DFT results

[DD-PBE0 on HSE06 geometries] Si, substitutional Zn impurity neighboring a substitutional Ga impurity, charge 0, spin 1/2, about Cs symmetry, nucleus: Si with 3 Si at 2.32 to 2.36 Å and 1 Zn at 2.39 Å, with the most spin, mean of 2 alike (remark: probably depends on the cell's size; the isotropic part lacks core polarization): isotropic hyperfine interaction with the ²⁹Si nucleus = -31.1 MHz, anisotropic ²⁹Si hyperfine constant b (A∥ = a + 2b) = -15.1 MHz